Calculated properties

ZrNiC in P-62m; r²SCAN; imaginary part of the interband dielectric function at 0.5 eV: 53; imaginary part of the interband dielectric function at 0.75 eV: 31; imaginary part of the interband dielectric function at 1 eV: 28; imaginary part of the interband dielectric function at 1.25 eV: 27; imaginary part of the interband dielectric function at 1.5 eV: 19; imaginary part of the interband dielectric function at 2 eV: 19
AgNiTiS3 in P2_1/m; r²SCAN; Ag-4d N(E_F) per eV per Ag atom: 0.061; Ni-3d N(E_F) per eV per Ni atom: 1.39; Ti-3d N(E_F) per eV per Ti atom: 0.31; S-3p N(E_F) per eV per S atom: 0.24